DFT results

Q: What does HSE06+D3(BJ) give for Bi$_{2}$Sr$_{3}$Se$_{6}$ (R-3m) (under uniaxial strain of +1.2% in the [1-100] direction)?
A: The theoretical energy gap is 1.23 eV.

Q: What does vdW-DF-C09 give for MoV$_{2}$Se$_{2}$Te$_{4}$ (P3m1)?
A: The theoretical energy gap is 0.00 eV.

Task: estimate the r²SCAN0 result for CdBe7S5Se3 (P3m1).
Answer: theoretical energy gap 3.78 eV

Q: What does DFT-LDA give for C18H12Br4 (P-1) (at 6 GPa)?
A: The theoretical energy gap is 1.03 eV.

Task: estimate the PBEsol+D3(BJ) result for Mg$_{2}$SeS (P-4m2) (under uniaxial strain of -2% in the [100] direction).
Answer: theoretical energy gap 2.73 eV

Task: estimate the DFT (r2SCAN) result for Cr2CN (P-6m2).
Answer: theoretical energy gap 0.00 eV

Q: What does hybrid DFT (HSE06) give for Cu$_{2}$NiTi (P2$_{1}$/m) ((001) biaxial strain, ε = -0.5%)?
A: The theoretical energy gap is 0.00 eV.

Q: What does DFT-LDA give for NbNaSe$_{2}$ (P-6m2)?
A: The theoretical energy gap is 0.31 eV.